Computed values

Ag4CuIn in P3m1, (11-20) surface, 5.9 Å film by r2SCAN → surface energy per unit area 0.8 J m-2
Sc5Si3 in I4/mcm, (101) surface, 7.1 Å film by r2SCAN → surface energy per unit area 1.4 J m-2
SrRh2Ga2 intermetallic in Fddd, orthorhombic, (010) facet, 5.2-Å-thick slab by PET-OMat-S (machine-learned potential) → surface energy per unit area 1.1 J m-2
niobium telluride (Nb5Te4) in I4/m, tetragonal, (110) facet, 21.8-Å-thick slab by r2SCAN+SOC (remark: doubtful: it includes the strain energy of another functional's geometry) → surface energy per unit area 0.4 J m-2
lead mercury fluoride (Pb2HgF6) in Immm, orthorhombic, (110) facet, 10.0-Å-thick slab by HISS+SOC (remark: doubtful: it includes the strain energy of another functional's geometry) → surface energy per unit area 0.1 J m-2
yttrium scandium aluminum nitride (YSc4AlN6) in C2/m, monoclinic, (100) facet, 14.2-Å-thick slab by HISS (remark: doubtful: it includes the strain energy of another functional's geometry) → surface energy per unit area 3.1 J m-2
TiCrIrZn in F-43m, (110) surface, 10.7 Å film by r2SCAN (remark: doubtful) → surface energy per unit area 2.4 J m-2
CdHg2Se2Te in Cmc21, (110) surface, 6.6 Å film by MACE-MPA-0 (machine-learned potential) → surface energy per unit area 0.1 J m-2
BaZnAl3 intermetallic in I-4m2, tetragonal, (100) facet, 6.7-Å-thick slab by r2SCAN → surface energy per unit area 0.9 J m-2
Zr2PdAl2 in P4/mbm, (100) surface, 19.4 Å film by r2SCAN → surface energy per unit area 1.9 J m-2
MgAuIn intermetallic in F-43m, cubic, (110) facet, 11.4-Å-thick slab by r2SCAN+SOC → surface energy per unit area 0.9 J m-2
strontium arsenide (SrAs) in P-6m2, hexagonal, (11-20) facet, 14.4-Å-thick slab by r2SCAN → surface energy per unit area 0.8 J m-2
scandium bismuth telluride (Sc3BiTe2) in I4/mmm, tetragonal, (100) facet, 8.3-Å-thick slab by HSE06 (remark: doubtful: it includes the strain energy of another functional's geometry) → surface energy per unit area 0.7 J m-2
Zr2Pt2GaBi intermetallic in I-42d, tetragonal, (110) facet, 4.5-Å-thick slab by PET-OMat-S (machine-learned potential) → surface energy per unit area 1.3 J m-2
FeCo2Ni2 intermetallic in R3m, rhombohedral, (11-20) facet, 6.1-Å-thick slab by PBEsol → surface energy per unit area 2.8 J m-2
calcium tungsten nitride (Ca2W2N5) in C2/m, monoclinic, (001) facet, 11.4-Å-thick slab by PET-OMat-S (machine-learned potential) → surface energy per unit area 0.6 J m-2
C14 Laves phase BaMg2, (10-10) facet, 11.3-Å-thick slab by PET-MAD-S 1.6 (machine-learned potential) → surface energy per unit area 0.5 J m-2
barium bismuth niobium oxide (Ba2BiNbO6) in C2/m, monoclinic, (010) facet, 12.0-Å-thick slab by r2SCAN+rVV10 → surface energy per unit area 0.7 J m-2
titanium antimonide (Ti5Sb3) in I4/mcm, tetragonal, (101) facet, 4.8-Å-thick slab by PBEsol → surface energy per unit area 1.1 J m-2
ZrPdIn2 intermetallic in Cmcm, orthorhombic, (110) facet, 8.1-Å-thick slab by r2SCAN → surface energy per unit area 1.5 J m-2
YTi2Al4 intermetallic in I4/mmm, tetragonal, (100) facet, 3.4-Å-thick slab by PET-OMat-S (machine-learned potential) → surface energy per unit area 1.7 J m-2
radium yttrium molybdenum oxide (Ra2YMoO6) in Fm-3m, cubic, (110) facet, 8.9-Å-thick slab by r2SCAN → surface energy per unit area 1.3 J m-2
CoAg intermetallic in P3m1, trigonal, (11-20) facet, 8.1-Å-thick slab by MACE-MPA-0 (machine-learned potential) → surface energy per unit area 1.0 J m-2
Nb5Mo3 intermetallic in P4/mmm, tetragonal, (110) facet, 11.3-Å-thick slab by optPBE-vdW (remark: doubtful: it includes the strain energy of another functional's geometry) → surface energy per unit area 2.5 J m-2